Calculated properties

ilmenite-type LiNbO3 [R-3] by PBEsol => mean electronic relative permittivity 4.489, long-wavelength refractive index (mean over directions) 2.119, birefringence (extraordinary less ordinary index) -0.420; vs measured: LiNbO3 (R3c): electronic permittivity 4.5 (single crystal, at 1060 nm, square of refractive index at 1.06 um), refractive index 2.15 (at 1300 nm), size of the birefringence 0.0919 (single crystal, at 600 nm)
MgBeGe2As2P2 [C2] by PBEsol => mean distance from P to its 4 nearest neighbours 2.347 Å, mean distance from As to its 4 nearest neighbours 2.421 Å
Cd3ZnSe3Te [Cm] by LDA (remark: doubtful: it includes the strain energy of another functional's geometry) => formation energy -0.5 eV per atom
Th3P4-type trihafnium tetranitride, [110] axis strained uniaxially by -1.5% by HSE06 => lowest optical phonon at the zone centre (negative if imaginary) 95.92 cm⁻¹
In3Al2As5 [R3m], at 4 GPa by PBEsol (remark: without LO-TO splitting) => highest zone-center phonon 381 cm⁻¹
Ga2SiSe [I-42d] by PBEsol => calculated smallest direct gap 0.977 eV
XeF2 (xenon(II) fluoride) [I4/mmm], under 6 GPa pressure by PET-OMAD-S+D3(BJ) (machine-learned potential) (remark: without LO-TO splitting) => highest zone-center phonon 492 cm⁻¹
MnIr2Ga [Fm-3m] by PBEsol+SOC => density of states within about 0.2 eV of the Fermi level 0.609 states/eV per atom, largest spin moment on one atom 3.311 μB, largest orbital moment on one atom, in size 0.096 μB